{"compound": "IrSi4P4", "space_group": "P1", "method": "DFT-r2SCAN", "C_abs/V of a small sphere in water (400–700 nm) [μm²/μm³]": 3.1, "C_abs/V of a small sphere in water (700–1350 nm) [μm²/μm³]": 12}
{"compound": "V-Cu-Zn compound VCu2Zn3", "space_group": "P4/mmm", "method": "DFT-r2SCAN", "⟨V_Bader⟩(V) [Å^3]": 12.3, "⟨V_Bader⟩(Cu) [Å^3]": 12.6, "⟨V_Bader⟩(Zn) [Å^3]": 13.3}
{"compound": "CCoKO7P", "space_group": "P-1", "method": "r²SCAN+U", "modulus of the cobalt nuclear quadrupole coupling e²Qq/h [MHz]": 134, "highest NQR transition frequency for Co [MHz]": 27.4, "electric field gradient (EFG) Vzz at carbon nuclei [×10²¹ V/m²]": 2.53, "asymmetry parameter of the electric field gradient at C": 0.69, "electric field gradient (EFG) Vzz at phosphorus nuclei [×10²¹ V/m²]": -1.01, "asymmetry parameter of the electric field gradient at P": 0.85}
{"compound": "La-Ag-Sn compound LaAg2Sn", "space_group": "Fm-3m", "method": "DFT-r2SCAN", "minimum silver–tin bond distance d_min [angstrom]": 3.12, "minimum lanthanum–silver bond distance d_min [angstrom]": 3.12}
{"compound": "NaAg2PO4", "space_group": "I-42m", "method": "DFT-HSE06", "calculated minimum direct band gap [eV]": 3.06, "bandgap calculated with spin–orbit coupling (SOC) [eV]": 1.88}
{"compound": "CCl6Sc4", "space_group": "Pbam", "method": "DFT-r2SCAN", "ρ × λ (worst axis) [×10⁻¹⁶ Ω m²]": 180}
{"compound": "La-Cu-Zn-Al compound La2Cu3Zn4Al", "space_group": "P-4m2", "method": "DFT-r2SCAN", "enthalpy of formation [eV/atom]": -0.3}
{"compound": "potassium palladium chloride K3PdCl5", "space_group": "P4/mbm", "method": "r²SCAN+rVV10 shifted to the HSE06 gap", "long-wavelength refractive index": 1.74, "high-frequency dielectric constant ε∞": 3.02, "index of refraction at 589 nm": 1.78, "static electronic birefringence": 0.082, "optical birefringence at 589 nm": 0.097, "V-number": 21}
{"compound": "barium magnesium silver germanide Ba2Mg4AgGe3", "space_group": "P-4m2", "method": "DFT-r2SCAN", "color coordinate L*": 70, "CIELAB a*": 4, "b*": -8, "chroma C*": 9}
{"compound": "Ba4SrBi3O12", "space_group": "C2/m", "method": "DFT-r2SCAN", "ε″ (interband, 0.5 eV)": 0.00, "ε″ (interband, 0.75 eV)": 0.00, "ε″ (interband, 1 eV)": 0.00, "ε″ (interband, 1.25 eV)": 0.03, "ε″ (interband, 1.5 eV)": 0.56, "ε″ (interband, 2 eV)": 3.9}
{"compound": "iron hafnium antimonide Fe2HfSb", "space_group": "P6_3/mmc", "method": "DFT-r2SCAN", "volume per atom [Å³/atom]": 16}
{"compound": "yttrium magnesium chromium sulfide Y3Mg2CrS8", "space_group": "R-3m", "method": "DFT-r2SCAN", "electric field gradient (EFG) Vzz at yttrium nuclei [×10²¹ V/m²]": 2.86, "asymmetry parameter of the electric field gradient at Y": 0.39, "electric field gradient (EFG) Vzz at magnesium nuclei [×10²¹ V/m²]": 0.058, "asymmetry parameter of the electric field gradient at Mg": 0.03, "modulus of the magnesium nuclear quadrupole coupling e²Qq/h [MHz]": 0.278, "highest NQR transition frequency for Mg [MHz]": 0.083}